{"compound": "niobium monoarsenide", "space_group": "I41md", "system": "free-standing wire, 0.96 nm across and running along [110],, Nb10As10 per period, 20 atoms in total", "method": "PBEsol on rescaled r²SCAN geometries", "remark": "not checked against measurements; partly reconstructed from the ideal cut", "energy per atom relative to the bulk crystal at 0 K [eV atom⁻¹]": 0.898, "excess energy per unit nominal surface area at 0 K [J m⁻²]": 1.98}
{"compound": "an isolated pair of neutral B and Co atoms", "system": "lowest electronic state found, head-on collision, by centre-of-mass energy", "method": "scalar-relativistic MP2", "remark": "not checked against measurements; far from CCSD(T), as second order isn't enough", "internuclear separation at closest approach for E = 1 eV [Å]": 1.143, "internuclear separation at closest approach for E = 3 eV [Å]": 1.103, "internuclear separation at closest approach for E = 10 eV [Å]": 1.004, "internuclear separation at closest approach for E = 30 eV [Å]": 0.858}
{"compound": "zinc-blende GaSb", "space_group": "F-43m", "system": "interstitial W", "method": "r²SCAN+rVV10 with HSE06 band edges", "remark": "a lower state may be missing; a charge may not be stable; a further charge may be stable", "highest stable defect charge state [e]": 2}
{"compound": "moly disilicide(101) slab", "space_group": "I4/mmm", "system": "Mo atom 0.89 Å below the outermost atom of a relaxed 17.8 Å thick C11b slab, (1×1) surface unit cell, cleaved between layers 0.98 Å apart, silicon-terminated top and bottom", "method": "r2SCAN", "outward displacement from the ideal bulk position [Å]": -0.07, "magnitude of the lateral shift from the unrelaxed bulk position [Å]": 0.06, "QTAIM atomic charge [e]": 0.17, "d_min(Mo-Si) [Å]": 2.546}